Calculations on the reaction CH2CHCHC* → CHCHCHC* + H* on Ru(10-11) with r²SCAN+rVV10//rev-vdW-DF2 (remark: not checked against measurements) yield a reaction energy (each species adsorbed separately) of -0.50 eV. With PBEsol, we obtain for the Pt–vacancy complex (Pt(Nb)–V(Nb)) in Nb in Im-3m (in the lowest-lying minimum on its diffusion path) (remark: this method missed its lab check) a relaxation volume of -11.5 Å³. Calculations on F on O's site in amorphous InGaZnO4 of low density (4.75 g/cm³) (at an O site originally bonded to Ga at 1.88 Å, Zn at 2.01 Å, In at 2.26 Å, In at 2.45 Å) with HSE06 (relaxed in HSE06) (remark: a learned potential made the glass; not checked against measurements; one site in one model) yield a reaction energy of filling the O vacancy (negative if favourable) (from ½F2, charge 0 when empty and +1 when filled, Fermi level at the conduction band minimum) of -4.54 eV and a reaction energy of filling the O vacancy (negative if favourable) (from ½F2, charge +2 when empty and +1 when filled, Fermi level at the conduction band minimum) of -4.72 eV. With CCSD(T)//ωB97X-D3(BJ), we obtain for the gas-phase dissociative electron attachment e⁻ + InMeF2 → InMeF + F⁻ (remark: not checked against measurements) a thermochemical threshold energy at 0 K of 1.48 eV.